Calculated properties

crystal  symmetry  system  theory  result
Br|Ge4Si2|Br at −1.5% strain with 12×10¹² electrons per cm²  -  -  Ours   (LDA, rigid bands)  Stark shift of the gap 192 meV; capacitance-equivalent thickness 1.55 nm
Li2SnTh  Fm-3m  -  DFT (PBE)  density 7.30 g/cm³; energy above competing phases 171 meV/atom; cohesive energy 3.39 eV/atom; states at Fermi level 0.48 per eV per atom
CsInO6Zr2  P-1  -  DFT (r2SCAN)  density 5.02 g/cm³; energy above competing phases 25 meV/atom; cohesive energy 6.07 eV/atom
CH3SH molecule on a germanium surface dimer of a (100)-oriented silicon substrate strained by +1%  -  -  PySCF (PBE-D3)  binding energy of the intact molecule 0.934 eV; barrier to moving the hydrogen 0.112 eV; binding energy of the split molecule 2.13 eV; energy released on splitting 1.19 eV
microporous SiO2 (IZA code ATO) at 313 K under a pressure of 3.4 bar  -  adsorptive: pure CF4  Ours   (PBE-D4)  barrier through the crystal 1.04 RT
Si: the Si(001) surface with 6 O added, structure 3bacde  -  -  Ours   (PBEsol)  energy from the start -7.49 eV
Tl knocked out of GaAs  -  -  DFT (PBEsol)  energy of the Frenkel pair 4.82 eV; pair's relaxation volume -3.47 Å³
F2La2S3Sr  P4/nmm  -  PET-OMat, on slabs that it relaxed and DFT didn't  mean surface energy of the equilibrium shape, from slabs that a learned potential alone relaxed 0.42 J/m²; share of the equilibrium shape on its main form of face, from slabs that a learned potential alone relaxed 53 %; flatness of the equilibrium shape, from slabs that a learned potential alone relaxed 1.55; elongation of the equilibrium shape, from slabs that a learned potential alone relaxed 1; sphericity of the equilibrium shape, from slabs that a learned potential alone relaxed 0.85